When a neutral vacant selenium site (next to 6 Mg) in MgScSe2 (P-3m1, trigonal) (36-site supercell, all Δμ = 0 relative to the elemental phases) is calculated with DFT (r2SCAN), the defect formation enthalpy ΔH_f is 4.43 eV.

When a neutral vacant germanium site in Na2CdGeO4 (I-4, tetragonal) (40-site supercell, all Δμ = 0 relative to the elemental phases) is calculated with MS1 (remark: doubtful: it includes the strain energy of another functional's geometry), the defect formation enthalpy ΔH_f is 10.83 eV.